Calculated properties

With HSE06 hybrid DFT, we obtain for the N-vacancy pair (N_C–V_C) in 4H-silicon carbide (space group P63mc, #186) (on the hexagonal site of C and the quasi-cubic site of C, net spin 0 μB at charge +3 and 1 μB at charge +2, in a metastable form at charge +2) (remark: the pair isn't bound at some charges; such barriers missed their lab check, and real ones can be far lower) a Marcus barrier height for electron trapping at the defect with charge +3 of 0.80 eV, a classical barrier to hole trapping by the defect in charge state +2, from configuration-coordinate curves of 0.12 eV and a Marcus barrier height for hole trapping at the defect with charge +2 of 0.14 eV.

With HSE06 hybrid DFT, we obtain for Hg on Ti's site in rutile TiO2 (space group P42/mnm) (net spin 0 μB at charge 0 and 1 μB at charge -1, in a metastable form at charge -1) (remark: one charge is never the lowest (negative U); the carrier moves to other atoms on the way, and a lower barrier may exist; depends on the cell's size; from an extrapolated curve; such barriers missed their lab check, and real ones can be far lower) a Marcus barrier height for electron trapping at the defect with charge 0 of 0.08 eV.

Calculations on W incorporated on the Al sublattice in aluminum nitride (AlN) (net spin 2 μB at charge +1 and 3 μB at charge 0) with DD-r²SCAN (remark: the spin is unsure; the carrier changes its orbital on the way; such barriers missed their lab check, and real ones can be far lower) yield a Marcus barrier height for electron trapping at the defect with charge +1 of 0.29 eV.

Calculations on C on O's site in MgO (space group Fm-3m) (net spin 1 μB at charge +3 and 2 μB at charge +2, in a metastable form at charge +2) with HISS (remark: it has rearranged away from the named sites; one charge is never the lowest (negative U); such barriers missed their lab check, and real ones can be far lower) yield a Marcus barrier height for electron trapping at the defect with charge +3 of 0.28 eV, a classical barrier to hole trapping by the defect in charge state +2, from configuration-coordinate curves of 1.88 eV and a Marcus barrier height for hole trapping at the defect with charge +2 of 1.34 eV.

Calculations on F on O's site next to a vacancy of Ga in beta-Ga2O3 (space group C2/m) (on the Ga site with 4 O neighbours at a mean 1.84 Å and the O site with 3 Ga neighbours at a mean 1.91 Å, net spin 2 μB at charge 0 and 1 μB at charge -1) with HSE06 hybrid DFT (remark: the carrier changes its orbital on the way; such barriers missed their lab check, and real ones can be far lower) yield a Marcus barrier height for electron trapping at the defect with charge 0 of 0.60 eV.

Calculations on the Mg-Si pair (Mg_Si–Si_N) in β-silicon nitride (on the N site with 3 Si neighbours at a mean 1.74 Å, net spin 1 μB at charge +2 and 0 μB at charge +1, in a metastable form at charge +1) with DD-r²SCAN (remark: it has rearranged away from the named sites; a lower electronic state was found; such barriers missed their lab check, and real ones can be far lower) yield a Marcus barrier height for hole trapping at the defect with charge +1 of 2.13 eV.

With DD-r²SCAN, we obtain for a Rh interstitial defect in gallium arsenide (GaAs) (net spin 2 μB at charge +1 and 1 μB at charge 0) (remark: such barriers missed their lab check, and real ones can be far lower) a Marcus barrier height for electron trapping at the defect with charge +1 of 0.16 eV and a Marcus barrier height for hole trapping at the defect with charge 0 of 0.50 eV.

Calculations on Zn on Si's site next to Zn on Si's site in diamond cubic Si (space group Fd-3m) (net spin 2 μB at charge 0 and 1 μB at charge -1) with HSE06 hybrid DFT (remark: the spin is unsure; such barriers missed their lab check, and real ones can be far lower) yield a Marcus barrier height for hole trapping at the defect with charge -1 of 0.27 eV.